Calculated properties

wurtzite CdS in P63mc was studied in PBEsol, where its bulk modulus equals 60 GPa. In experiments on it, the bulk modulus is 62 GPa.
Within LDA, cubic As1 Ni1 Sc1 in F4̄3m is found to have a bulk modulus of 141 GPa.
hexagonal Co3 Cu5 Ru2 in P6̄m2 was studied in PET-OMat-S (machine-learned potential), where its bulk modulus equals 164 GPa.
SnC in P63/mmc was studied in MACE-MPA-0 (machine-learned potential) (remark: doubtful: it relaxed to a cell whose proportions differ from the given one's by over 8%), where its bulk modulus equals 144 GPa.
Within PBEsol, LiRhIn2 in Fm-3m is found to have a bulk modulus of 105 GPa.
cubic Ge1 Pb1 in F4̄3m was studied in MS2, where its bulk modulus equals 43 GPa.
Within PET-MAD-S 1.6 (machine-learned potential), Mg2CdZnS4 in I-42m is found to have a bulk modulus of 63 GPa.
Within SevenNet-0 (machine-learned potential), rhombohedral Mg1 O6 Zn5 in R3 is found to have a bulk modulus of 131 GPa.